Computed values

crystal	space group	system	functional	result
Ba5Ti2N6 (barium titanium nitride)	P-1	neutral vacant titanium site, 2i site at (0.45, 0.65, 0.31), Ti-rich conditions	r2SCAN	formation enthalpy 6.7 eV
Pb3Pa2Se8 (lead protactinium selenide)	C2/m	neutral vacant protactinium site, in the protactinium-rich limit	r²SCAN+rVV10	formation energy before geometry optimization 9.65 eV; net moment change 1 Bohr magnetons